Relaxed structures from a DFT study of these cases:
- the reaction Sn(THF)* + THF(g) → Sn(THF)2* at a top Sn atom (originally bonded to 6 F) on SnF4(001)
- the reaction Sn(THF)2* + 4 F* → Sn vacancy + SnF4(THF)2(g) at a top Sn atom (originally bonded to 6 F) on SnF4(001)
- the reaction Sn* + 4 F* → Sn vacancy + SnF4(g) at a top Sn atom (originally bonded to 6 F) on SnF4(001)
- the reaction Sn* + 4 F* + 2 THF(g) → Sn vacancy + SnF4(THF)2(g) at a top Sn atom (originally bonded to 6 F) on SnF4(001)
- the etch reaction SnF4(s) + 2 THF(g) → SnF4(THF)2(g) of bulk SnF4 (I4/mmm)
- a top Sn atom (originally bonded to 6 F) carrying 1 THF on SnF4(001)
- a top Sn atom (originally bonded to 6 F) carrying 2 THF on SnF4(001)

They can include metastable forms and reference structures, such as a clean host or a free molecule. Learned potentials proposed many of the starting structures, and made any amorphous part.

A slab (C8F120H16O2Sn30), relaxed in r2SCAN+rVV10 with the first 40 atoms held:
176
Lattice="12.8433 0 0 0.0001 12.8432 0 0 0 30" pbc="T T F"
F 6.421 -0.001 6
F 2.568 1.284 6
F 11.558 2.568 6
F 7.705 3.852 6
F 3.853 5.136 6
F 0 6.421 6
F 8.99 7.705 6
F 5.137 8.99 6
F 1.284 10.274 6
F 10.274 11.558 6
Sn 6.421 -0.001 7.871
F 4.495 0.642 7.851
F 10.916 0.641 7.852
Sn 2.568 1.284 7.872
F 0.641 1.926 7.852
F 7.064 1.926 7.851
Sn 11.558 2.568 7.872
F 3.21 3.21 7.852
F 9.632 3.211 7.852
Sn 7.705 3.852 7.872
F 5.779 4.495 7.852
F 12.201 4.494 7.852
Sn 3.852 5.137 7.872
F 1.926 5.779 7.852
F 8.348 5.779 7.852
Sn -0.001 6.421 7.871
F 4.495 7.063 7.851
F 10.916 7.063 7.852
Sn 8.99 7.705 7.872
F 0.642 8.347 7.852
F 7.063 8.348 7.852
Sn 5.137 8.989 7.872
F 3.21 9.632 7.852
F 9.633 9.632 7.852
Sn 1.284 10.274 7.872
F 5.779 10.916 7.852
F 12.201 10.916 7.852
Sn 10.274 11.558 7.872
F 1.927 12.2 7.852
F 8.348 12.2 7.852
F 6.423 0 9.759
F 12.833 0.002 9.813
F 2.566 1.275 9.762
F 9.009 1.29 9.81
F 5.114 2.574 9.81
F 11.562 2.562 9.761
F 1.278 3.838 9.817
F 7.709 3.855 9.762
F 3.848 5.134 9.761
F 10.276 5.136 9.826
F -0.001 6.414 9.761
F 6.43 6.424 9.806
F 2.558 7.708 9.807
F 8.996 7.717 9.762
F 5.135 8.993 9.762
F 11.559 8.993 9.818
F 1.279 10.274 9.761
F 7.707 10.28 9.817
F 3.858 11.557 9.814
F 10.273 11.562 9.761
F 4.537 0.624 11.74
F 10.904 0.614 11.731
Sn 8.986 1.298 11.699
F 0.627 1.919 11.737
F 7.045 1.916 11.657
Sn 5.135 2.577 11.701
F 3.197 3.173 11.706
F 9.67 3.21 11.719
Sn 1.281 3.846 11.707
F 5.785 4.505 11.702
F 12.19 4.453 11.728
Sn 10.275 5.142 11.717
F 1.917 5.772 11.69
F 8.361 5.822 11.706
Sn 6.425 6.428 11.696
F 4.489 7.048 11.676
F 10.93 7.065 11.695
Sn 2.566 7.697 11.697
F 0.639 8.336 11.719
F 7.07 8.358 11.691
Sn 11.558 8.988 11.709
F 3.193 9.628 11.705
F 9.651 9.699 11.722
Sn 7.708 10.282 11.707
F 12.189 10.913 11.717
F 5.786 10.955 11.719
Sn 3.845 11.555 11.704
F 1.926 12.192 11.687
F 8.324 12.215 11.721
Sn 12.838 12.838 11.702
F 8.83 1.32 13.567
F 5.177 2.56 13.585
F 1.306 3.828 13.592
F 7.796 3.984 13.641
F 3.826 5.074 13.634
F 10.318 5.182 13.601
F 6.398 6.484 13.583
F 2.586 7.668 13.586
F 9.04 7.861 13.618
F 5.117 8.954 13.587
F 11.552 8.984 13.597
F 7.657 10.336 13.593
F 3.864 11.53 13.594
F 0.071 12.764 13.583
F 2.639 1.176 13.72
F 0.016 6.334 13.689
F 1.246 10.199 13.731
F 11.472 2.248 13.847
F 10.267 11.761 13.893
Sn 7.805 3.93 15.543
F 5.842 4.628 15.537
Sn 3.873 5.025 15.522
F 8.401 5.938 15.497
Sn 9.066 7.858 15.506
F 7.076 8.391 15.549
Sn 5.107 8.886 15.47
Sn 2.548 1.177 15.604
F 0.76 2.116 15.614
F 3.347 3.074 15.613
F 12.181 4.306 15.61
F 1.929 5.614 15.638
Sn 12.81 6.216 15.573
F 4.424 6.994 15.56
F 10.961 7.121 15.588
F 0.723 8.152 15.64
F 3.189 9.515 15.591
F 9.533 9.858 15.643
Sn 1.246 10.124 15.616
F 5.616 10.844 15.601
F 1.898 12.09 15.632
Sn 11.489 2.253 15.737
F 9.762 3.424 15.692
F 12.102 10.516 15.734
F 4.583 0.632 15.751
F 7.087 2.16 15.773
Sn 10.483 11.783 15.768
F 9.829 0.876 15.88
F 12.08 0.205 15.984
F 7.55 12.348 16.421
Sn 5.731 12.325 17.013
H 5.519 2.817 17.384
F 7.781 4.237 17.431
F 3.925 5.01 17.413
F 9.03 7.854 17.395
F 5.164 8.848 17.367
F 2.491 1.247 17.488
F 12.783 6.257 17.452
H 7.712 9.883 17.549
F 1.312 10.145 17.494
F 11.544 2.434 17.607
F 10.213 11.577 17.622
F 4.016 11.803 17.657
H 7.954 1.74 17.874
C 5.302 2.344 18.338
O 6.043 1.055 18.351
H 4.251 2.087 18.421
C 7.621 10.244 18.566
O 6.427 11.127 18.622
C 7.436 1.376 18.757
H 8.479 10.866 18.811
H 7.875 0.442 19.099
H 6.796 8.345 19.133
H 6.008 4.15 19.238
H 4.731 10.133 19.311
C 5.885 3.105 19.514
C 7.339 9.17 19.591
C 5.544 10.715 19.736
C 7.245 2.432 19.825
H 8.066 3.146 19.783
H 8.265 8.786 20.014
H 5.161 11.631 20.183
H 5.223 3.047 20.376
C 6.462 9.896 20.613
H 7.226 1.977 20.815
H 5.895 9.213 21.244
H 7.066 10.543 21.254

A molecule (C8F4H16O2Sn), relaxed in r2SCAN+rVV10:
31
C8F4H16O2Sn
Sn 0.479 -0.745 -0.891
F 1.749 0.709 -1.004
F -1.017 -1.848 -0.355
F 0.057 -0.767 -2.768
F 1.804 -2.127 -0.692
O 0.599 -0.453 1.312
C 1.554 0.499 1.862
C 2.827 -0.311 1.996
C 2.322 -1.722 2.371
C 0.82 -1.684 2.074
H 1.61 1.336 1.174
H 1.155 0.817 2.831
H 3.338 -0.334 1.034
H 3.502 0.11 2.741
H 2.494 -1.947 3.424
H 2.815 -2.48 1.768
H 0.217 -1.593 2.979
H 0.452 -2.503 1.465
O -0.931 0.965 -0.696
C -0.941 1.873 -1.845
C -2.146 1.455 -2.692
C -2.942 0.49 -1.785
C -2.337 0.712 -0.413
H 0.022 1.774 -2.336
H -1.047 2.88 -1.435
H -2.736 2.328 -2.969
H -1.822 0.95 -3.599
H -4.013 0.685 -1.795
H -2.77 -0.543 -2.086
H -2.724 1.612 0.074
H -2.385 -0.14 0.256

A molecule (C8F4H16O2Sn), relaxed in r2SCAN+rVV10:
31
C8F4H16O2Sn
Sn -0.621 0.198 -0.348
F -1.583 -1.091 0.731
F -2.231 0.72 -1.261
F 1.014 -0.337 0.571
F 0.433 1.464 -1.367
O -0.973 1.734 1.15
C 0.161 2.161 1.962
C 0.089 1.291 3.211
C -1.399 0.864 3.304
C -2.061 1.516 2.097
H 0.003 3.22 2.175
H 1.054 2.026 1.359
H 0.726 0.416 3.086
H 0.421 1.842 4.09
H -1.487 -0.218 3.232
H -1.868 1.193 4.231
H -2.473 2.503 2.321
H -2.804 0.902 1.595
O -0.277 -1.331 -1.855
C 0.63 -2.424 -1.522
C 1.988 -1.976 -2.05
C 1.657 -0.932 -3.147
C 0.135 -0.883 -3.181
H 0.247 -3.307 -2.038
H 0.58 -2.564 -0.446
H 2.562 -1.515 -1.249
H 2.552 -2.823 -2.439
H 2.047 0.045 -2.869
H 2.061 -1.206 -4.12
H -0.296 -1.593 -3.891
H -0.289 0.106 -3.331
